Simulation summary

wurtzite gallium nitride, substitutional Cd impurity at the Ga site next to a substitutional P impurity at the N site, charge 0, spin 1/2, about Cs symmetry, nucleus: Ga with 4 N at 1.92 to 1.96 Å, 5.04 Å from the atom with the most spin, mean of 2 alike by HSE06 -> e²qQ/h for ⁶⁹Ga 8.98 MHz, EFG asymmetry parameter η 0.43, Voronoi spin population of the atom 0.004 electrons, site-projected net spin of p character (PAW sphere) 0.001 electrons, integrated d spin density inside the atomic PAW sphere 0.004 electrons
monoclinic gallium oxide, substitutional Cl impurity at the O site next to a substitutional N impurity at the O site, charge +1, spin 1/2, on the O site with 3 Ga at a mean 1.91 Å and the O site with 3 Ga at a mean 1.87 Å, about C1 symmetry, nucleus: Ga with 3 O at 1.83 to 1.86 Å and 1 N at 1.89 Å, 1.89 Å from the atom with the most spin by HSE06 -> e²qQ/h for ⁶⁹Ga 15.4 MHz, EFG asymmetry parameter η 0.31, Voronoi spin population of the atom -0.001 electrons, PAW-sphere s spin population of the atom -0.007 electrons, site-projected net spin of p character (PAW sphere) -0.010 electrons, integrated d spin density inside the atomic PAW sphere 0.009 electrons